First-principles data

BaPbHf2O6 [P4/mmm], at 2.5 GPa
functional: MACE-MPA-0+D3(BJ) (machine-learned potential)
mean atomic volume: 14 A^3/atom

Sr2SnTiO6 [Fm-3m, No. 225]
functional: DFT-PBEsol
mean atomic volume: 13 A^3/atom